First-principles data

[r²SCAN] monoclinic Ge2 Pb1 Se4 Sn1 (space group Pm): enthalpy of formation = -0.35 eV per atom
[r²SCAN] rhombohedral Fe7 Rh6 (space group R-3): enthalpy of formation = -0.23 eV per atom
[r²SCAN] L21 ScCo2Ge: enthalpy of formation = -0.41 eV per atom
[r²SCAN] orthorhombic C4 Hf3 Ta1 (space group Cmmm): enthalpy of formation = -1.02 eV per atom
[r²SCAN] tetragonal Al2 Bi1 F1 O5 Pb1 (space group P42/m): enthalpy of formation = -2.42 eV per atom
[r²SCAN] triclinic B4 Bi1 Lu1 O12 Sc2 (space group P1): enthalpy of formation = -2.95 eV per atom
[r2SCAN+rVV10] orthorhombic Ca1 Cl1 N1 Sr1 (space group Imma): enthalpy of formation = -1.75 eV per atom
[r2SCAN+rVV10] trigonal Si1 Te6 Ti2 (space group P-31m): enthalpy of formation = -0.49 eV per atom